First-principles data

ordered Hg0.5Mg0.5S (P3m1, trigonal) by PBE+D4 => E_form -0.86 eV/atom
CrB-type CaSi (Cmcm, orthorhombic), biaxially strained by +0.8% in the (001) plane by PBEsol => minimum optical phonon frequency ω_min at the Γ point (imaginary modes negative) 145.6 1/cm, electron-phonon coupling strength λ 0.266, electron mean free path at 300 K 8.344 nm
spinel Al2CdO4 by PBEsol => B0 187 GPa
zinc blende ZnO, pressure: 3 GPa by LDA => theoretical lowest direct band-gap energy E_dir 0.629 eV [measured: ZnO (zinc blende, F-43m) at ambient pressure: band gap = 3.27 eV]